First-principles data

Task: estimate the r2SCAN+rVV10 result for rock salt GaN with As on 2.08% of the anion sites (supercell of Ga$_{48}$N$_{47}$As, σ$_{ij}$ = 0 for all components).
Answer: Ga effective coordination number 5.9, mean Ga bond length 2.113 Å, N effective coordination number 5.9, mean N bond length 2.111 Å, As effective coordination number 6.0 and mean As bond length 2.323 Å

Q: What does r2SCAN+rVV10 give for Ca-Ge co-doped wurtzite GaN with 4.17% Ca and 4.17% Ge on the cation sites (stress-free, Ga$_{44}$Ca$_{2}$Ge$_{2}$N$_{48}$ SQS supercell, one configuration)?
A: The Ga effective coordination number is 4.0, the mean Ga bond length is 1.946 Å, the Ca effective coordination number is 4.0, the mean Ca bond length is 2.232 Å, the Ge effective coordination number is 4.0 and the mean Ge bond length is 1.879 Å.